Calculated properties

Within r2SCAN, a SnMg7(100) slab [I4/mmm, tetragonal] (d_slab = 8.9 Å) is found to have a γ_surf of 0.74 J m-2. an InPd3(10-10) slab [P63/mmc, hexagonal] (d_slab = 9.8 Å) was studied in HSE06, where its computed electronic band gap equals 0.00 eV. Within PBEsol, Zn substituting for Al (site 1 of 3) in AgAl [P3m1] (16.7% Zn) is found to have a density of states N(E) averaged over approximately EF ± 0.4 eV of 0.313 states/eV per atom. Within HSE06, a Zn3Au2(100) slab [Fdd2, orthorhombic] (d_slab = 6.9 Å) is found to have a density of states N(E) averaged over approximately EF ± 0.2 eV of 0.202 states/eV per atom. Cu substituting for Zn in K2ZnBr4 [P21/m] (25% Cu) was studied in PBEsol, where its total magnetic moment per cell equals 1 μB and its maximum site-projected spin moment equals 0.414 μB. The (100) surface of ZnSiO3 [Pnma] (9.8 Å film) was studied in PBEsol, where its IP equals 6.45 eV. Within r2SCAN+rVV10, a neutral manganese antisite on the palladium site in PdMnO4 [P21/c, monoclinic] (supercell size: 36 atoms) is found to have a total magnetic moment per cell of 3 μB and a maximum site-projected spin moment of 2.574 μB. A substitutional bismuth impurity at the magnesium site in ordered Mg0.5Cd0.5Te [Pmc21, orthorhombic] (1 in every 8 substituted) was studied in DD-RSH-CAM, where its computed occupied-unoccupied gap equals 1.343 eV, its total magnetic moment per cell equals 1 μB and its maximum site-projected spin moment equals 0.409 μB.